Calculated properties

r2SCAN predicts that the (101) surface of LuNiGa [Pnma] (no spin) has a work function of 3.3 eV. HSE06 predicts that Ba₁₆Hf₃Ti₁₂SiO₄₈ [Cm] (nonmagnetic calculation) has a calculated electronic band gap of 3.8 eV. r2SCAN gives the (101) surface plane of Ag₅Au₄Zn₂ [P2/m] a surface energy γ of 0.9 J/m². an optimally tuned hybrid (PBE-based) gives BaZn2O3 [Cmc21] a tuned short-range Fock exchange fraction α of 24.4 % and a position variance ⟨r²⟩ − ⟨r⟩² of the tuning Wannier function of 1.50 Å². HSE06 gives BaPbTi₂O₆ [P4mm] a calculated electronic band gap of 3.2 eV. HSE06 predicts that orthorhombic antiperovskite Sr₃SiO has an E_form of -1.4 eV per atom. HSE06 gives La2MgSnO6 [P21/c] a calculated electronic band gap of 5.8 eV. HSE06 predicts that Sc23Al40SbO96 [C222] has a calculated electronic band gap of 4.0 eV. r2SCAN+rVV10 gives Nb₄PTe₄ [Pbam] (nonmagnetic calculation) an E_form of -0.7 eV per atom. a search for hops corrected in HSE06 (with a learned potential, which alone relaxed some or all structures) gives Al₄B₆O₁₅ [R3] a 3D migration barrier of interstitial H (HSE06) of 1.132 eV. r2SCAN predicts that Sr₃InO [Pm3̄m] has a largest site-resolved magnetic moment of 0.25 Bohr magnetons, a magnetization of 0.00 T, a modulus of the electron spin polarization P(EF) of 0.00 % and an energy of the lowest non-ferromagnetic order relative to the ferromagnetic state of -11 meV per magnetic atom. r2SCAN+rVV10 gives ScSe₂S [P2₁/m] an E_form of -1.2 eV per atom. r2SCAN predicts that Y₅Al₃C₄ [C2/m] has an E_form of -0.4 eV per atom. r2SCAN gives CaBiTaO₅ [P1] an EST (hole) of 0.50 eV and a separation between the STH level and the top of the valence band of 1.36 eV. r2SCAN gives PdCuZn3 [Pnma] an E_form of -0.3 eV per atom. r2SCAN gives an isolated Yb solute atom in pentaniobium trisilicide (Nb₅Si₃) [I4/mcm] a solution enthalpy ΔH_sol of ytterbium of -0.04 eV, an enthalpy of dissolution per Yb atom at saturation of 0.84 eV and a change in supercell volume due to one Yb atom of 7.0 Å³.